Calculated properties

At the HSE06 on r2SCAN geometries level, a Ga atom (neighbours O at 1.81, 1.87 and 1.92 Å; H at 1.62 Å; nearest metal Zn at 2.68 Å; 1.62 Å from the defect) at an O vacancy holding one H (charge -1; as H on metal; the missing O was bonded to 1 In, 1 Ga and 2 Zn; nearest metals Zn at 1.7 Å, Zn at 1.8 Å, Ga at 1.8 Å, In at 2.6 Å and Zn at 3.3 Å) in amorphous phase of InGaZnO<sub>4</sub> (270 K/ps quench) (remark: such values missed their lab check; a learned potential made the glass; it may ionize in a larger cell; metals trap two of the electrons, and in HSE06 such forms are almost never as stable as charge +1) shows a ⁷¹Ga quadrupole coupling constant (C_Q) of 20.5 MHz and a quadrupolar asymmetry parameter η<sub>Q</sub> of 0.79.